LiHTa2O6 (R3) by DFT (PBEsol) → mh* (harmonic average over directions) 1.774 m₀
CaSrHf2O6 (P4/mmm), at 3 GPa by DFT (PBE) (remark: doubtful) → mh* (harmonic average over directions) 1.268 m₀
monoclinic scandium indium aluminum nitride (Sc3In3AlN7) (Cm), +1% biaxial strain in the (001) plane by DFT (PBE) → mh* (harmonic average over directions) 0.787 m₀
ordered Hf0.5Zr0.5Se2, freestanding sheet, +2% uniaxial strain along a shortest lattice vector by DFT-LDA (remark: doubtful: the gap is so narrow that the bands may be inverted) → mh* (harmonic average over directions) 0.149 m₀
hexagonal In2PI (P-6m2) by rev-vdW-DF2 → mh* (harmonic average over directions) 0.789 m₀
hexagonal MoSeTe (P-6m2), P-6m2 order with 7% unlike pairs by optB88-vdW → mh* (harmonic average over directions) 0.984 m₀
GaNbO4 (P21/c) by DFT (PBE) → mh* (harmonic average over directions) 1.544 m₀
Mg2TiGeO6 (R3), -0.5% uniaxial strain along [0001] by DFT-LDA → mh* (harmonic average over directions) 1.496 m₀, strain energy 0.233 meV/atom, uniaxial stress (tension positive) -1.252 GPa